TaInPCl, sheet, +3% biaxial strain in its plane; HSEsol; work function φ 4.5 eV
Sn5O6 (No. 14), +3.6% uniaxial strain along [001]; PBE0; calculated band gap 3.1 eV